DFT results

crystal  space group  system  theory  remark  (+4/+3) charge transition level above the VBM [eV]
o-HfO2  Pca21, #29  copper-for-hafnium substitution (Cu_Hf)  G0W0@r2SCAN + r2SCAN relaxation energies  less sure for a partly filled d or f shell; the carriers may be the host's own; a charge may not be stable; the host's gap may be too narrow; not converged with the cell's size; not checked against measurements  0.12